| compound | symmetry | system | functional | surface energy γ [J m⁻²] |
|---|---|---|---|---|
| Na2KBN2 (101) surface | I4/mmm | - | r2SCAN+rVV10 | 0.6 |
| AcSBr | Pnma | (100) surface | r2SCAN+rVV10 | 0.6 |
| IrLa2 (211) surface | I4/mcm | - | PBE | 0.5 |
| AgCaSb (001) surface | P4/nmm | - | r2SCAN+rVV10 | 0.6 |
| Ir2BeSi | Fm-3m | (111) surface | PBE | 1.7 |
| PtCd | P4/mmm | (100) surface | PBE | 1.1 |
| Cu7Pd (111) surface | Fm-3m | - | PBE | 1.3 |
| BiPdMg (100) surface | F-43m | - | r2SCAN+rVV10 | 1.1 |
| CdI2-type GeI2 (10-13) surface | - | - | optB86b-vdW | 0.3 |
| BeRh3Pa (110) surface | Pm-3m | - | r2SCAN | 1.6 |
| Pb3Pd2Cs (0001) surface | P-6m2 | - | r2SCAN+rVV10 | 0.2 |
| AcCaTeI3 (001) surface | P2_1/m | - | r2SCAN+rVV10 | 0.2 |